Simulation summary

gaseous ZrF(OH), name: fluoro(hydroxo)zirconium
functional: ωB97M-V without VV10//ωB97X-D3(BJ)
remark: not checked against measurements; a ground state's spin is unsure
mean static electronic polarizability: 12.6 Å³